Calculated properties

DFT (r2SCAN) gives scandium at the silicon position paired with oxygen at an interstitial site (Sc$_{Si}$–O$_{i}$) in 4H-carborundum (4H polytype, charge +1, C1 but nearly Cs symmetry, local vibrational mode: the highest of 2, mainly a stretch of C-O) (remark: the ground state's spin is unsure) a fraction of the mode's kinetic energy on a C atom 1.37 Å from the defect's O atom of 0.54, a KE(defect O)/KE(mode) of 0.43 and a polar angle θ of the displacement relative to c (defect O) of 81 degrees.
DFT (r2SCAN) gives N on P's site next to interstitial H in zinc-blende InP in F-43m (charge +1, C3v symmetry, local vibrational mode: the 4th highest of 4) (remark: may lie within the host's longitudinal optical band) a KE(defect N)/KE(mode) of 0.52, a normalized kinetic energy distribution (KED) weight of the P atom contributing most to the mode out of 3 nearby of 0.11, a mode kinetic energy fraction on the 2nd-largest contributor of 3 nearby P atoms of 0.10, a fraction of the mode's kinetic energy on a nearby P atom (3rd largest contribution among 3 such atoms) of 0.10, a KE(defect H)/KE(mode) of 0.04 and a vibration angle of the defect's N atom from a ⟨111⟩ direction of 3 degrees.